DFT results

Formula; Space group; Case; Functional; Remark; Result
Sc₃SiC; Pm3̄m, #221; substitutional germanium on the silicon site (GeSi), 1/8 substitution; r²SCAN; -; density of electronic states g(E) within roughly 0.4 eV on either side of the Fermi level 0.424 states/eV per atom
Mg4Pd5Au4; P-1; In substituting for Pd (next to 3 Au, 5 Mg and 4 Pd), 1 in 10; LDA; -; density of electronic states g(E) within roughly 0.4 eV on either side of the Fermi level 0.320 states/eV per atom
La₂Pd₃Si₃; Pmmn, #59; -; BEEF-vdW; -; density of electronic states g(E) within roughly 0.4 eV on either side of the Fermi level 0.604 states/eV per atom
IrAl₃; P6₃/mmc, #194; substitutional cobalt on the aluminum site (CoAl) (11-fold site), x_Co = 4.17%; r2SCAN-L; -; density of electronic states g(E) within roughly 0.4 eV on either side of the Fermi level 0.215 states/eV per atom
PtMn; P4/mmm; Ni substituting for Mn, 1 in 16; r²SCAN; -; "density of electronic states g(E) within roughly 0.4 eV on either side of the Fermi level 0.383 states/eV per atom; spin polarization ratio near the Fermi energy 8.33 %; total magnetization of the cell 3.338 Bohr magnetons; largest single-site spin moment (m_max) 4.105 Bohr magnetons"
Cr₆InSi; Pm3̄, #200; neutral indium monovacancy (VIn), 32-atom supercell; LDA; -; density of electronic states g(E) within roughly 0.4 eV on either side of the Fermi level 0.811 states/eV per atom
Pd₅ZnBi; P4/mmm, #123; substitutional antimony on the bismuth site (SbBi), 1/4 substitution; r²SCAN; -; density of electronic states g(E) within roughly 0.4 eV on either side of the Fermi level 0.502 states/eV per atom
Ca₂ScPt₄Si₃; C222, #21; neutral silicon monovacancy (VSi) (5-fold site), 30-atom supercell; r2SCAN-L; -; density of electronic states g(E) within roughly 0.4 eV on either side of the Fermi level 0.530 states/eV per atom
CsHfTe₂; R3m, #160; -; BEEF-vdW; -; density of electronic states g(E) within roughly 0.4 eV on either side of the Fermi level 0.531 states/eV per atom
Ca5Al4; C2/m; neutral Ca vacancy (7-fold site), 36-atom cell; LDA; -; density of electronic states g(E) within roughly 0.4 eV on either side of the Fermi level 0.775 states/eV per atom
Sc₄Ga₂CN; P3̄m1, #164; -; HSE06; -; density of electronic states g(E) within roughly 0.4 eV on either side of the Fermi level 0.296 states/eV per atom
NiAs-type TiS; -; substitutional selenium on the sulfur site (SeS), x_Se = 6.25%; PBEsol; -; density of electronic states g(E) within roughly 0.4 eV on either side of the Fermi level 0.562 states/eV per atom
SnTe2; P-3m1; neutral Sn-on-Te antisite, 27-atom cell; r2SCAN+D3(BJ); -; density of electronic states g(E) within roughly 0.4 eV on either side of the Fermi level 0.523 states/eV per atom
LaPtAlO₆; P312, #149; -; BEEF-vdW; -; density of electronic states g(E) within roughly 0.4 eV on either side of the Fermi level 0.666 states/eV per atom
Pt₂AgB; P2₁/m, #11; substitutional lead on the silver site (PbAg), 1/8 substitution; mBEEF; -; density of electronic states g(E) within roughly 0.4 eV on either side of the Fermi level 0.276 states/eV per atom
Ca₂Rh₂As; P1̄, #2; -; r2SCAN+D3(BJ); -; density of electronic states g(E) within roughly 0.4 eV on either side of the Fermi level 0.324 states/eV per atom
Y₃ZrIr₈; Cm, #8; neutral iridium monovacancy (VIr) (site 2 of 4), 36-atom supercell; MS-PBEl; doubtful: the average over energy may be far from the value at the Fermi level itself, and can even change the other way; density of electronic states g(E) within roughly 0.4 eV on either side of the Fermi level 0.740 states/eV per atom
Sr₃Ag₁₁; C2/m, #12; -; PBEsol; -; density of electronic states g(E) within roughly 0.4 eV on either side of the Fermi level 0.343 states/eV per atom
CoRh₄; I4/m, #87; -; PBEsol; -; "density of electronic states g(E) within roughly 0.4 eV on either side of the Fermi level 1.407 states/eV per atom; spin polarization ratio near the Fermi energy -2.08 %; largest single-site spin moment (m_max) 1.575 Bohr magnetons"
D019 Ni₃In; -; substitutional cadmium on the indium site (CdIn), 1/6 substitution; r²SCAN; -; "density of electronic states g(E) within roughly 0.4 eV on either side of the Fermi level 0.841 states/eV per atom; spin polarization ratio near the Fermi energy -46.97 %; largest single-site spin moment (m_max) 0.357 Bohr magnetons"
RhSn₂; I4/mcm, #140; -; r2SCAN+SOC; -; density of electronic states g(E) within roughly 0.4 eV on either side of the Fermi level 0.353 states/eV per atom
YCoSn; Pnma, #62; substitutional platinum on the cobalt site (PtCo), 1/8 substitution; optPBE-vdW; -; "density of electronic states g(E) within roughly 0.4 eV on either side of the Fermi level 0.870 states/eV per atom; spin polarization ratio near the Fermi energy -7.98 %; total magnetization of the cell 2.982 Bohr magnetons; largest single-site spin moment (m_max) 0.604 Bohr magnetons"
Zr₂N; I4₁/amd, #141; -; r²SCAN; -; density of electronic states g(E) within roughly 0.4 eV on either side of the Fermi level 0.412 states/eV per atom
Hf₂Zr₂Al₃; P6/mmm, #191; substitutional titanium on the zirconium site (TiZr), 1/12 substitution; r²SCAN; -; density of electronic states g(E) within roughly 0.4 eV on either side of the Fermi level 0.527 states/eV per atom